Computed values

Crystal  Symmetry  Case  Functional  two-signed Seebeck coefficient at 300 K [μV K⁻¹]
La2ScCu3Sb4  I-42d  temperature: 300, bands: hse06, doping: 20  Boltzmann transport in two models of scattering (r2SCAN's bands fitted to HSE06's, with spin-orbit coupling)  -15
Al₂Si₅As₂  P3m1  -  Boltzmann transport in two models of scattering (r2SCAN's bands fitted to HSE06's, with spin-orbit coupling)  484
SrSnBi₂  I-42d  temperature: 300, bands: hse06, doping: 20  Boltzmann transport in two models of scattering (r2SCAN's bands fitted to HSE06's, with spin-orbit coupling)  0.0
BaAg₂GeTe₄  I222  -  Boltzmann transport in two models of scattering (r2SCAN's bands fitted to HSE06's, with spin-orbit coupling)  0.0
ordered HfTe₀.₇₅Se₁.₂₅  R3m  -  Boltzmann transport in two models of scattering (r2SCAN's bands fitted to HSE06's, with spin-orbit coupling)  0.0